Computed values

* AlH3(N(CH3)3) adsorbed on Al/Ni-terminated NiAl(110) precovered with 22.4 Ni per nm², 0.94 nm² surface supercell: rev-vdW-DF2 (remark: a bond is so stretched that an adsorbate may be little more than its pieces; an adsorbed state may be short-lived; it may split as it lands) d(Al_ads–Ni_surf), shortest 2.28 Å, d(H_ads–Ni_surf), shortest 1.60 Å, Al-N bond length of the adsorbed species 2.04 Å, C-N bond length of the adsorbed species 1.49 Å, longest aluminum-hydrogen bond length in the adsorbate 1.79 Å